DFT results

DFT-r2SCAN run on Ge3Pb3Sn4 (R3m, rhombohedral) finished: heat of formation = 0.13 eV per atom
DFT-r2SCAN run on NbRu5Al4 (P4/mmm) finished: heat of formation = -0.69 eV per atom
DFT-PBEsol run on RuSi2YZn (I-4m2, tetragonal) finished: heat of formation = -0.66 eV per atom
rev-vdW-DF2 run on CGe3Si4 (P-4m2, tetragonal) finished: heat of formation = 0.25 eV per atom
rev-vdW-DF2 run on BaYPd2Ga2 (P-3m1) finished: heat of formation = -0.76 eV per atom
DFT-r2SCAN run on Ta2GeB (P63/mmc) finished: heat of formation = -0.54 eV per atom
DFT-r2SCAN run on CdFr2H4 (I4/mmm, tetragonal) finished: heat of formation = -0.12 eV per atom
DFT-PBEsol run on LaTaO4 (C2/c) finished: heat of formation = -3.29 eV per atom
DFT-r2SCAN run on Ag2ZnSnTe4 (I-4) finished: heat of formation = -0.27 eV per atom
rVV10 run on HfTiS2Se2 (C2/m) finished: heat of formation = -1.37 eV per atom
OFR2 run on MoCuAl2 (P4/mmm) finished: heat of formation = -0.23 eV per atom
DFT-PBEsol run on defect chalcopyrite Al2CdSe4 (I-4, tetragonal) finished: heat of formation = -0.78 eV per atom
PET-MAD-S 1.6 (machine-learned potential) run on Ge4Pb3Si (Pmm2, orthorhombic) finished: heat of formation = 0.21 eV per atom
DFT-r2SCAN run on Al3Hf2Ti2 (P6/mmm, hexagonal) finished: heat of formation = -0.33 eV per atom
DFT (LDA) run on TlCdFBr2 (P21/m) (remark: doubtful: it includes the strain energy of another functional's geometry) finished: heat of formation = -1.39 eV per atom
SevenNet-l3i5 (machine-learned potential) run on AlMo2 (P-3m1, trigonal) finished: heat of formation = -0.08 eV per atom
DFT (LDA) run on Cd2Hg3S2Te3 (R3m, rhombohedral) finished: heat of formation = -0.29 eV per atom
DFT-r2SCAN run on Mg4NiTl (I422, tetragonal) finished: heat of formation = 0.00 eV per atom
DFT-HSE06 run on AgO2Pd (R-3m, rhombohedral) finished: heat of formation = -0.10 eV per atom
r²SCAN+SOC run on HfMoSn (I4/mmm) finished: heat of formation = -0.17 eV per atom
MS2 run on CaCl4CsRb (I4mm, tetragonal) finished: heat of formation = -2.31 eV per atom
r²SCAN+SOC run on BCHfZr2 (C2/c, monoclinic) finished: heat of formation = -0.67 eV per atom
DFT-r2SCAN run on Mo2NbTaW8 (Cm, monoclinic) finished: heat of formation = -0.06 eV per atom
RPA@r²SCAN run on half-Heusler GePdTi finished: heat of formation = -0.63 eV per atom